Computed values

Compound, Space group, Case, Method, Result
LuNiSi2P, Cmmm, no spin, r2SCAN, cell volume per atom 15.3 Å³/atom
AuSbTe, P3m1, -, PBEsol with the coupling to phonons, Sommerfeld coefficient 4.85 mJ/(mol K²)
Sr2CuZn2P3, P63/mmc, -, r2SCAN, ΔH_f -0.89 eV per atom
K2PdI4, P4/mmm, -, HSE06 with spin-orbit coupling, "ΔE_g (smallest vertical gap minus band gap, HSE06 with SOC) 0.28 eV; HSE06 band gap reduction due to spin-orbit coupling 0.03 eV"